According to r2SCAN molecular dynamics, a recoil event initiated on the oxygen sublattice of hafnium oxide (HfO₂) (192-atom monoclinic baddeleyite cell at 0 K, a < b < c setting, β = 99°, struck atom bound to 4 Hf, knocked approximately 3° away from [100] and 61° away from a bonded neighbour, with the O atom 2.8 Å ahead lying 1.1 Å off the initial line of flight) (remark: this method missed its lab check in oxides; from the kinematics of one head-on collision with a free atom) has a kinematic threshold energy Eth of incident Xe ions for any lasting lattice damage of 106 eV and a knock-on threshold Eth (incident electron energy, any stable defect) of 242 keV.

At the r2SCAN molecular dynamics level, a recoiling B atom in BN (space group F-43m) (bonded to 4 N, 184-atom cell at 0 K, kicked about 3° off [100], 53° from pointing at a bonded neighbour, on a line that passes 0.2 Å from the B atom 3.6 Å ahead) (remark: not checked against measurements; from the kinematics of one head-on collision with a free atom) shows a kinematic threshold energy Eth of incident Xe ions for any lasting lattice damage of 122 eV and a knock-on threshold Eth (incident electron energy, any stable defect) of 147 keV.

According to r2SCAN molecular dynamics, a recoiling Ga atom in InGaAs2 (CuAu-ordered zinc blende structure, bonded to 4 As, 144-atom cell at 0 K, kicked along [0.33 -1 -0.5], 25° from pointing at a bonded neighbour, on a line that passes 1.0 Å from the As atom 2.3 Å ahead) (remark: not checked against measurements; the damage lies in a narrow window, as a stronger kick left none; from the kinematics of one head-on collision with a free atom) has a kinematic threshold energy Eth of incident Xe ions for any lasting lattice damage of 12.6 eV and a knock-on threshold Eth (incident electron energy, any stable defect) of 284 keV.

According to r2SCAN molecular dynamics, a recoiling O atom in InGaZnO4 (layered, Ga/Zn-ordered structure, axes b < a < c, bonded to 3 In and 1 Zn, 182-atom cell at 0 K, kicked about 3° off [001], 60° from pointing at a bonded neighbour, on a line that passes 1.7 Å from the Zn atom 4.1 Å ahead) (remark: this method missed its lab check in oxides; may be off, as a trajectory didn't conserve energy well; from the kinematics of one head-on collision with a free atom) has a kinematic threshold energy Eth of incident Xe ions for any lasting lattice damage of 35.4 eV and a knock-on threshold Eth (incident electron energy, any stable defect) of 91.7 keV.

At the r2SCAN molecular dynamics level, a recoil event initiated on the aluminum sublattice of aluminum antimonide (AlSb) (space group F4̄3m, no. 216) (PKA coordinated by 4 Sb, 144-atom supercell, 0 K, recoil direction [-1 0.15 0.55], 46° from the direction to a bonded neighbor, impact parameter 1.2 Å with the Sb atom 5.0 Å ahead) (remark: not checked against measurements; from the kinematics of one head-on collision with a free atom) shows a kinematic threshold energy Eth of incident Xe ions for any lasting lattice damage of 34.8 eV and a knock-on threshold Eth (incident electron energy, any stable defect) of 202 keV.

According to r2SCAN molecular dynamics, a recoiling P atom in InP (space group F-43m) (bonded to 4 In, 144-atom cell at 0 K, kicked along [-0.2 -1 -0.57], 29° from pointing at a bonded neighbour, on a line that passes 1.2 Å from the In atom 2.2 Å ahead) (remark: not checked against measurements; from the kinematics of one head-on collision with a free atom) has a kinematic threshold energy Eth of incident Xe ions for any lasting lattice damage of 22.2 eV and a knock-on threshold Eth (incident electron energy, any stable defect) of 166 keV.

At the r2SCAN molecular dynamics level, a recoil event initiated on the gallium sublattice of gallium antimonide (GaSb) (space group F4̄3m, no. 216) (T = 0 K, N = 144 atoms, CN = 4 (Sb), PKA direction [-1 1 0.2], 43° off the PKA→Sb bond vector, impact parameter b = 0.6 Å to Ga 4.3 Å ahead) (remark: not checked against measurements; from the kinematics of one head-on collision with a free atom) shows a kinematic threshold energy Eth of incident Xe ions for any lasting lattice damage of 7.99 eV and a knock-on threshold Eth (incident electron energy, any stable defect) of 193 keV.